IrCu (Pmmn); PBEsol; cell volume per atom: 13.0 Å3/atom
trigonal lead mercury selenide (PbHgSe2) (P3m1); PBEsol; cell volume per atom: 29.2 Å3/atom
tetragonal rubidium manganese fluoride (Rb2MnF5) (P4/mmm); TM (remark: not the ground state); cell volume per atom: 18.3 Å3/atom
orthorhombic intermetallic Rb4Cd2PbSn (Amm2); PBEsol; cell volume per atom: 40.6 Å3/atom
W2Ru3Pt (P1); PBEsol; cell volume per atom: 14.4 Å3/atom
cubic intermetallic GdSc3Cu16Ga4 (P-43m); PET-OMat-S (machine-learned potential); cell volume per atom: 14.3 Å3/atom
orthorhombic Zr4V8W4C7N (Fmm2); PBEsol; cell volume per atom: 12.0 Å3/atom
orthorhombic intermetallic TaPt (Pmma); SevenNet-0 (machine-learned potential); cell volume per atom: 16.5 Å3/atom
trigonal intermetallic Ni2AgAl3 (P3m1); r2SCAN; cell volume per atom: 13.8 Å3/atom
monoclinic intermetallic La2Ir2Al3 (C2/m); r2SCAN; cell volume per atom: 21.0 Å3/atom
monoclinic intermetallic VMo6 (C2/m); r2SCAN; cell volume per atom: 15.3 Å3/atom
monoclinic manganese tantalum oxide (Mn2Ta2O7) (C2/m); MACE-MPA-0 (machine-learned potential) (remark: not the ground state); cell volume per atom: 15.0 Å3/atom